DFT results

Calculations on an O atom (neighbours Ga at 1.82 Å (which has 4 O), Zn at 1.97 Å (5 O), In at 2.03 Å (6 O)) in amorphous mixed oxide of indium, gallium and zinc in the atomic proportions 1:3:6 (no defects, quench #4, broadening = 1 eV, energy calibrated to expt. ZnO peak) with r2SCAN with a full core hole (remark: such values missed their lab check; a learned potential made the glass) yield an O K-edge XANES onset energy at σ = 0.25 Mb of 531.92 eV, an O K-edge absorption centroid position in the 528–548 eV window of 538.66 eV, an O K-edge XAS peak position (1st of 3 peaks) of 534.0 eV, an O K-edge NEXAFS peak energy (2nd peak out of 3) of 537.2 eV and an O K-edge XANES peak position (peak 3 of 3) of 544.2 eV.
Calculations on an O atom (neighbours Zn at 1.91 Å (which has 4 O), Zn at 1.95 Å (3 O), Zn at 2.05 Å (4 O), In at 2.23 Å (5 O); 2.68 Å from the defect) at an O vacancy (charge 0; the missing O was bonded to 2 In, 1 Ga and 1 Zn; nearest metals Ga at 1.6 Å, In at 1.9 Å, Zn at 2.0 Å, In at 2.3 Å and In at 3.6 Å) in a-InGaZnO4 (cooling rate 270 K/ps) (smeared by 1 eV, energy axis anchored to the peak position measured for ZnO) with r2SCAN with half a core hole (remark: such values missed their lab check; a learned potential made the glass) yield an O K-edge XANES onset energy at σ = 0.25 Mb of 531.89 eV, an O K-edge absorption centroid position in the 528–548 eV window of 538.52 eV, an O K-edge XAS peak position (1st of 2 peaks) of 535.4 eV and an O K-edge NEXAFS peak energy (2nd peak out of 2) of 546.1 eV.
With r2SCAN with half a core hole, we obtain for an O atom (of a hydroxyl; neighbours Zn at 2.03 Å (which has 5 O), In at 2.11 Å (6 O), Zn at 2.23 Å (6 O); H at 0.967 Å; 0.97 Å from the defect) at interstitial H (charge +1; as a hydroxyl; nearest metals Zn at 2.4 Å, In at 2.4 Å, Zn at 2.5 Å, Zn at 2.7 Å and Zn at 2.7 Å) in amorphous mixed oxide of indium, gallium and zinc in the atomic proportions 1:3:2 (smeared by 1 eV, energy axis anchored to the peak position measured for ZnO) (remark: such values missed their lab check; a learned potential made the glass) an O K-edge XANES onset energy at σ = 0.25 Mb of 533.81 eV, an O K-edge absorption centroid position in the 528–548 eV window of 540.08 eV, an O K-edge XAS peak position (1st of 3 peaks) of 535.7 eV, an O K-edge NEXAFS peak energy (2nd peak out of 3) of 537.3 eV and an O K-edge XANES peak position (peak 3 of 3) of 540.8 eV.
Calculations on an O atom (neighbours Ga at 1.89 Å (which has 5 O), Zn at 2.06 Å (5 O), In at 2.10 Å (6 O), In at 2.12 Å (5 O)) in amorphous mixed oxide of indium, gallium and zinc in the atomic proportions 5:1:3 (no defects, quench #3, broadening = 1 eV, energy calibrated to expt. ZnO peak) with LAK with a full core hole on r2SCAN geometries (remark: such values missed their lab check; a learned potential made the glass) yield an O K-edge XANES onset energy at σ = 0.25 Mb of 532.31 eV, an O K-edge absorption centroid position in the 528–548 eV window of 539.03 eV, an O K-edge XAS peak position (1st of 3 peaks) of 534.7 eV, an O K-edge NEXAFS peak energy (2nd peak out of 3) of 541.0 eV and an O K-edge XANES peak position (peak 3 of 3) of 543.3 eV.
Calculations on an O atom (neighbours In at 2.08 Å (which has 6 O), In at 2.13 Å (6 O), In at 2.27 Å (5 O), In at 2.29 Å (6 O)) in amorphous In2O3 (defect-free, quenched sample 4, 1 eV broadening, energy scale calibrated to ZnO's measured peak) with LAK with a full core hole on r2SCAN geometries (remark: such values missed their lab check; a learned potential made the glass) yield an O K-edge XANES onset energy at σ = 0.25 Mb of 531.83 eV, an O K-edge absorption centroid position in the 528–548 eV window of 537.96 eV, an O K-edge XAS peak position (1st of 3 peaks) of 533.6 eV, an O K-edge NEXAFS peak energy (2nd peak out of 3) of 536.0 eV and an O K-edge XANES peak position (peak 3 of 3) of 538.2 eV.
With r2SCAN with half a core hole, we obtain for an O atom (neighbours Zn at 1.91 Å (which has 4 O), In at 2.15 Å (5 O), In at 2.19 Å (6 O), In at 2.20 Å (6 O)) in amorphous indium zinc oxide with an atomic In:Zn ratio of 1:1 (no defects, quench #3, broadening = 1 eV, energy calibrated to expt. ZnO peak) (remark: such values missed their lab check; a learned potential made the glass) an O K-edge XANES onset energy at σ = 0.25 Mb of 531.69 eV, an O K-edge absorption centroid position in the 528–548 eV window of 538.49 eV, an O K-edge XAS peak position (1st of 2 peaks) of 533.8 eV and an O K-edge NEXAFS peak energy (2nd peak out of 2) of 539.8 eV.
Calculations on an O atom (of a hydroxyl; neighbours Ga at 2.03 Å (which has 5 O), Ga at 2.05 Å (5 O), Zn at 2.22 Å (5 O); H at 0.981 Å; 0.98 Å from the defect) at interstitial H (charge +1; as a hydroxyl; nearest metals Ga at 2.4 Å, Ga at 2.4 Å, Zn at 2.4 Å, Ga at 2.7 Å and Zn at 2.9 Å) in amorphous mixed oxide of indium, gallium and zinc in the atomic proportions 1:2:1 (smeared by 1 eV, energy axis anchored to the peak position measured for ZnO) with r2SCAN with a full core hole (remark: such values missed their lab check; a learned potential made the glass) yield an O K-edge XANES onset energy at σ = 0.25 Mb of 533.67 eV, an O K-edge absorption centroid position in the 528–548 eV window of 539.63 eV, an O K-edge XAS peak position (1st of 3 peaks) of 536.7 eV, an O K-edge NEXAFS peak energy (2nd peak out of 3) of 539.1 eV and an O K-edge XANES peak position (peak 3 of 3) of 541.4 eV.
With r2SCAN with half a core hole, we obtain for an O atom (neighbours Ga at 1.91 Å (which has 4 O), Zn at 2.01 Å (4 O), Zn at 2.02 Å (4 O), In at 2.47 Å (6 O)) in amorphous mixed oxide of indium, gallium and zinc in the atomic proportions 3:1:1 (no defects, quench #1, broadening = 1 eV, energy calibrated to expt. ZnO peak) (remark: such values missed their lab check; a learned potential made the glass) an O K-edge XANES onset energy at σ = 0.25 Mb of 532.08 eV, an O K-edge absorption centroid position in the 528–548 eV window of 538.59 eV and an O K-edge NEXAFS peak energy (sole peak) of 536.8 eV.
Calculations on an O atom (neighbours Zn at 2.02 Å (which has 4 O), In at 2.06 Å (6 O), Zn at 2.07 Å (4 O), In at 2.14 Å (5 O)) in amorphous mixed oxide of indium, gallium and zinc in the atomic proportions 4:2:3 (no defects, quench no. 3, restructured to lower energy, spectral broadening 1 eV, energy calibration based on the experimental peak position of ZnO) with r2SCAN with a full core hole (remark: such values missed their lab check; a learned potential made the glass) yield an O K-edge XANES onset energy at σ = 0.25 Mb of 531.39 eV, an O K-edge absorption centroid position in the 528–548 eV window of 538.53 eV, an O K-edge XAS peak position (1st of 4 peaks) of 532.3 eV, an O K-edge NEXAFS peak energy (2nd peak out of 4) of 535.4 eV, an O K-edge XANES peak position (peak 3 of 4) of 538.9 eV and a photon energy of the 4th of 4 absorption maxima at the oxygen K edge of 543.5 eV.
With r2SCAN with half a core hole, we obtain for an O atom (of a hydroxyl; neighbours Ga at 1.97 Å (which has 5 O), Zn at 2.10 Å (4 O), Zn at 2.21 Å (4 O); H at 0.971 Å; 0.97 Å from the defect) at interstitial H (charge +1; as a hydroxyl; nearest metals Ga at 2.3 Å, Zn at 2.4 Å, Zn at 2.5 Å, Zn at 2.6 Å and In at 3.1 Å) in amorphous mixed oxide of indium, gallium and zinc in the atomic proportions 1:1:2 (smeared by 1 eV, energy axis anchored to the peak position measured for ZnO) (remark: such values missed their lab check; a learned potential made the glass) an O K-edge XANES onset energy at σ = 0.25 Mb of 534.05 eV, an O K-edge absorption centroid position in the 528–548 eV window of 539.90 eV, an O K-edge XAS peak position (1st of 3 peaks) of 535.8 eV, an O K-edge NEXAFS peak energy (2nd peak out of 3) of 539.2 eV and an O K-edge XANES peak position (peak 3 of 3) of 542.4 eV.
With r2SCAN with half a core hole, we obtain for an O atom (of a hydroxyl; neighbours Ga at 1.92 Å (which has 4 O), Ga at 1.93 Å (5 O); H at 0.968 Å; 0.97 Å from the defect) at interstitial H (charge +1; as a hydroxyl; nearest metals Ga at 2.5 Å, Ga at 2.6 Å, Ga at 2.9 Å, Ga at 3.0 Å and Ga at 3.3 Å) in amorphous Ga2O3 (1 eV broadening, energy scale calibrated to ZnO's measured peak) (remark: such values missed their lab check; a learned potential made the glass) an O K-edge XANES onset energy at σ = 0.25 Mb of 535.01 eV, an O K-edge absorption centroid position in the 528–548 eV window of 540.35 eV, an O K-edge XAS peak position (1st of 2 peaks) of 537.4 eV and an O K-edge NEXAFS peak energy (2nd peak out of 2) of 542.8 eV.
Calculations on an O atom (neighbours Zn at 1.90 Å (which has 3 O), Ga at 1.93 Å (5 O), In at 2.16 Å (4 O); 2.15 Å from the defect) at an O vacancy (charge +2; the missing O was bonded to 1 In and 3 Zn; nearest metals In at 1.6 Å, Zn at 2.5 Å, Zn at 2.5 Å, Zn at 2.7 Å and Ga at 3.0 Å) in amorphous mixed oxide of indium, gallium and zinc in the atomic proportions 1:1:4 (smeared by 1 eV, energy axis anchored to the peak position measured for ZnO) with r2SCAN with half a core hole (remark: such values missed their lab check; a learned potential made the glass) yield an O K-edge XANES onset energy at σ = 0.25 Mb of 531.18 eV, an O K-edge absorption centroid position in the 528–548 eV window of 538.71 eV, an O K-edge XAS peak position (1st of 5 peaks) of 533.3 eV, an O K-edge NEXAFS peak energy (2nd peak out of 5) of 535.8 eV, an O K-edge XANES peak position (peak 3 of 5) of 538.4 eV and a photon energy of the 4th of 5 absorption maxima at the oxygen K edge of 541.1 eV.
With r2SCAN with half a core hole, we obtain for an O atom (neighbours Zn at 1.92 Å (which has 4 O), In at 2.12 Å (5 O), In at 2.14 Å (6 O), In at 2.56 Å (6 O)) in amorphous In-Ga-Zn oxide (In:Ga:Zn = 2:1:1) (defect-free, quenched sample 2, 1 eV broadening, energy scale calibrated to ZnO's measured peak) (remark: such values missed their lab check; a learned potential made the glass) an O K-edge XANES onset energy at σ = 0.25 Mb of 531.26 eV, an O K-edge absorption centroid position in the 528–548 eV window of 538.44 eV, an O K-edge XAS peak position (1st of 3 peaks) of 533.2 eV, an O K-edge NEXAFS peak energy (2nd peak out of 3) of 535.6 eV and an O K-edge XANES peak position (peak 3 of 3) of 538.7 eV.
Calculations on an O atom (neighbours Zn at 1.93 Å (which has 4 O), Zn at 1.93 Å (4 O), Zn at 2.05 Å (4 O), In at 2.12 Å (6 O)) in amorphous In-Zn oxide (In:Zn = 1:3) (defect-free, quenched sample 4, 1 eV broadening, energy scale calibrated to ZnO's measured peak) with r2SCAN with half a core hole (remark: such values missed their lab check; a learned potential made the glass) yield an O K-edge XANES onset energy at σ = 0.25 Mb of 531.88 eV, an O K-edge absorption centroid position in the 528–548 eV window of 539.03 eV, an O K-edge XAS peak position (1st of 3 peaks) of 534.7 eV, an O K-edge NEXAFS peak energy (2nd peak out of 3) of 538.1 eV and an O K-edge XANES peak position (peak 3 of 3) of 545.4 eV.
With r2SCAN with half a core hole, we obtain for an O atom (neighbours Ga at 1.86 Å (which has 4 O), In at 2.09 Å (6 O), In at 2.15 Å (6 O); 3.41 Å from the defect) at an O vacancy (charge +2; the missing O was bonded to 3 In and 1 Ga; nearest metals In at 2.4 Å, In at 2.4 Å, In at 2.7 Å, Ga at 3.0 Å and Ga at 3.5 Å) in amorphous indium gallium oxide with an atomic In:Ga ratio of 3:1 (smeared by 1 eV, energy axis anchored to the peak position measured for ZnO) (remark: such values missed their lab check; a learned potential made the glass; includes a lasting rearrangement of the glass) an O K-edge XANES onset energy at σ = 0.25 Mb of 531.74 eV, an O K-edge absorption centroid position in the 528–548 eV window of 538.59 eV, an O K-edge XAS peak position (1st of 2 peaks) of 534.1 eV and an O K-edge NEXAFS peak energy (2nd peak out of 2) of 538.3 eV.
Calculations on an O atom (neighbours Ga at 1.89 Å (which has 4 O), Ga at 1.90 Å (3 O), Zn at 2.05 Å (4 O), Zn at 2.37 Å (4 O); 2.36 Å from the defect) at an O vacancy (charge 0; the missing O was bonded to 1 In, 1 Ga and 2 Zn; nearest metals Ga at 1.7 Å, In at 1.9 Å, Zn at 2.4 Å, Zn at 2.9 Å and Zn at 2.9 Å) in amorphous mixed oxide of indium, gallium and zinc in the atomic proportions 3:1:2 (smeared by 1 eV, energy axis anchored to the peak position measured for ZnO) with LAK with a full core hole on r2SCAN geometries (remark: such values missed their lab check; a learned potential made the glass; includes a lasting rearrangement of the glass) yield an O K-edge XANES onset energy at σ = 0.25 Mb of 532.52 eV, an O K-edge absorption centroid position in the 528–548 eV window of 538.49 eV, an O K-edge XAS peak position (1st of 3 peaks) of 534.6 eV, an O K-edge NEXAFS peak energy (2nd peak out of 3) of 537.2 eV and an O K-edge XANES peak position (peak 3 of 3) of 546.5 eV.
With r2SCAN with half a core hole, we obtain for an O atom (neighbours In at 2.17 Å (which has 6 O), In at 2.23 Å (5 O), In at 2.23 Å (5 O), In at 2.27 Å (6 O)) in amorphous mixed oxide of indium, gallium and zinc in the atomic proportions 10:1:1 (no defects, quench #4, broadening = 1 eV, energy calibrated to expt. ZnO peak) (remark: such values missed their lab check; a learned potential made the glass) an O K-edge XANES onset energy at σ = 0.25 Mb of 530.80 eV, an O K-edge absorption centroid position in the 528–548 eV window of 538.37 eV, an O K-edge XAS peak position (1st of 2 peaks) of 532.8 eV and an O K-edge NEXAFS peak energy (2nd peak out of 2) of 539.2 eV.